DFT results

r²SCAN+rVV10 in VASP predicts that SiH2Cl2 adsorbed on bare Ni(111) (coverage 1.20 per nm², reacted: split into SiHCl (on Ni), H (on Ni) and Cl (on Ni), 1 Si-H and 1 Si-Cl bonds opened) (remark: this method missed its lab check) has a reaction energy for chemisorption from the gas, with reaction at the surface (negative = exothermic) of -2.83 eV. DFT (r2SCAN) gives Cl at the symmetric Σ9 (114)[11̄0] tilt GB in Mo (bcc) (interstitial, 1.19 solute atoms per nm²) a nearest-neighbor Cl-Mo distance (shortest) of 2.35 angstrom, a Bader charge on the chlorine solute of -0.90 e and a GB expansion along the plane normal, referenced to the clean GB of 0.14 angstrom. r²SCAN + transition-state theory with a kT/h prefactor predicts that a Si dangling bond (backed by three Si, a model of the Pb1 centre) near the interface of model 2 of the SiO₂/Si(001) interface (1.1 Å into the Si from interface 2, total charge -1, reaction: Si-H + H in a bond of the channel → bare Si + H2) (remark: one path at one site in one model; the bonds that change differ from those named; the same calculation in HSE06 missed its lab check) has a log10 of the ZPE-corrected forward rate constant in s⁻¹ at 125 °C of 6.5, a log10 of the ZPE-corrected forward rate constant in s⁻¹ at 400 °C of 9.4, a log10 kr (s⁻¹, ZPE-corrected, T = 125 °C) of 5.8 and a log10 kr (s⁻¹, ZPE-corrected, T = 400 °C) of 8.9. DFT (r2SCAN) predicts that an In atom (bonded to 6 O; 3.25 Å from the defect) at an O vacancy (charge 0; the missing O was bonded to 1 In and 2 Ga; nearest metals Ga at 2.0 Å, In at 2.1 Å, Ga at 2.3 Å, In at 2.4 Å and In at 3.2 Å) in non-crystalline In-Ga oxide of metal composition In:Ga = 2:1 (remark: not checked against measurements; a learned potential made the glass; with the core hole its sign may differ) has an initial-state In 1s core-level shift (CLS) from the mean In binding energy in the defect-free film of 0.58 eV and an initial-state In 1s core-level binding energy shift relative to the same atom in the defect-free structure of 0.01 eV. r²SCAN with semicore states gives a Ga atom (bonded to 4 O at 1.83 to 1.93 Å) in amorphous In-Ga-Zn oxide (In:Ga:Zn = 2:2:1) (defect-free, quenched sample 8) (remark: such values missed their lab check; a learned potential made the glass) a ⁷¹Ga QCC (C_Q) of 13.4 MHz. optB88-vdW//rev-vdW-DF2 predicts that the NO* adlayer on Ni–Si-terminated NiSi(010) (cell axes b < a < c) (1.16 nm² cell) (remark: not checked against measurements; the surface itself rearranges) has a ΔE_ads per adsorbate (mean, 8.7 nm^-2, negative = exothermic) of -1.91 eV and a ΔE_ads per adsorbate (mean, 10.4 nm^-2, negative = exothermic) of -1.78 eV. DFT (r2SCAN) predicts that a Ga atom (bonded to 5 O; 3.21 Å from the defect) at an O vacancy (charge +2; the missing O was bonded to 2 In and 1 Zn; nearest metals In at 2.2 Å, Zn at 2.3 Å, In at 2.4 Å, Ga at 3.2 Å and In at 3.5 Å) in low-density a-InGaZnO₄ (ρ = 4.75 g/cm³) (remark: such values missed their lab check; a learned potential made the glass; includes a lasting rearrangement of the glass) has a ⁷¹Ga QCC (C_Q) of 10.9 MHz and an EFG asymmetry parameter η of 0.47. LC-ωPBE-D3(BJ)/SMD//B3LYP-D4 predicts that the aqueous cleavage of the Sn-O bond of Sn(CH3)(OH)2-OSn(OH)2CH3 (a cluster model of a tin-oxo resist) by acid hydrolysis with H3O⁺ (3 further explicit waters, etchant at 1 mol/L, hydrolysis) (remark: this method missed its lab check; rough, as its top isn't a saddle; the metal has fewer neighbors than in many solids, so may react far more easily than its film; the metal may hold too few waters; ωB97M-V's barriers on metals are below measured ones; forms with a further bridge, which can be much lower, were left out) has a maximum Gibbs energy rise from the reactants or any minimum to a later transition state at 25 °C of 12.5 kJ mol⁻¹ and a log10(k_Eyring/s⁻¹) per bond at 25 °C with 1 mol/L etchant of 10.6.